Crystal; Space group; System; Theory; Remark; Result
K2Pd2Ge; I4/mmm; -; r2SCAN+rVV10; -; "density 4.72 g/cm³; energy above competing phases 171 meV/atom; cohesive energy 3.11 eV/atom; states at Fermi level 0.58 per eV per atom"
Cu3GaIn2Se6; C2, monoclinic; -; DFT-r2SCAN; -; computed band gap 0.20 eV
alpha-lithium aluminum hexahydride; -; -; DFT-HSE06; -; computed band gap 4.70 eV
GeTi2; P-62m, hexagonal; -; DFT-PBEsol; -; volume 15.9 Å³/atom
BiK2Sn; Pbcm, orthorhombic; (010) facet; r2SCAN+rVV10; -; work function 1.69 eV
lanthanum copper oxytelluride; P4/nmm, tetragonal; -; DFT-r2SCAN; -; electronic permittivity by r2SCAN 8.00
Bi3InSe6; Pm, monoclinic; -; DFT-r2SCAN; -; electronic permittivity by r2SCAN 13.63
Ag2HgI2S; Cmc21, orthorhombic; (310) facet; r2SCAN+rVV10; about 0.6 eV less on a face of like energy; "semilocal electron affinity 4.40 eV; semilocal ionisation energy 6.09 eV"
In32S15Se32Te; Imm2, orthorhombic; -; HSEsol; -; "computed band gap with spin-orbit coupling 2.17 eV; density 4.27 g/cm³; energy above competing phases 49 meV/atom"
InScY2; P21/m, monoclinic; -; DFT-r2SCAN; -; "shear modulus 31 GPa; Young's modulus 77 GPa"
O10Pb4Ti; P-1, triclinic; (100) facet; DFT-r2SCAN; -; surface energy 0.94 J/m2
Mo9NiSi6; I-42m; (112) surface, no spin; DFT-r2SCAN; -; surface energy 2.46 J/m2
LiO12P3Sb2; P21/c, monoclinic; -; r2SCAN+rVV10; -; formation energy -2.13 eV/atom
RhTcTi2; Fm-3m, cubic; (110) facet; the study of adsorption in HSE06+D4 (starting from r2SCAN's structures); -; adsorption energy of CO by HSE06+D4 -2.57 eV
Fe3GeH4Li12O32P8; P-1, triclinic; -; r2SCAN+U; -; bulk modulus 71 GPa
AsSY2; R-3m, rhombohedral; -; DFT-r2SCAN; -; "lowest plasma frequency of any direction 4.82 eV; highest plasma frequency of any direction 5.30 eV; plasma frequency along a 4.82 eV; plasma frequency along b 4.82 eV; plasma frequency along c 5.30 eV; root-mean-square Fermi velocity 8.54 10⁵ m/s"
As2NiU; P4/nmm, tetragonal; -; DFT-PBEsol; -; bulk modulus 134 GPa
Bi2FeHf4; I4/mcm, tetragonal; (110) facet; DFT-r2SCAN; -; work function 4.66 eV
double perovskite Ca2O6ScTa; -; -; r2SCAN+U, scaled to measurement; -; energy of Mn²⁺'s emission from r2SCAN+U 2.02 eV
LuRh2Sc; Fm-3m, cubic; -; DFT-r2SCAN; -; "density 10.07 g/cm³; energy above competing phases 15 meV/atom; cohesive energy 5.84 eV/atom; states at Fermi level 0.30 per eV per atom"
HfRh2Sn2; I4/mmm, tetragonal; Vac_Hf^{0}; DFT-r2SCAN; -; change of the net moment by a vacancy 0.00 μB
BaMo2NbTe3; P21/m, monoclinic; -; DFT-r2SCAN; -; bulk modulus 51 GPa
A15 IrNb3; -; -; DFT-r2SCAN; -; "shear modulus 111 GPa; Young's modulus 288 GPa"
NbPt; Pmma; -; DFT-PBEsol; -; "density 15.03 g/cm³; energy above competing phases 12 meV/atom; states at Fermi level 0.78 per eV per atom"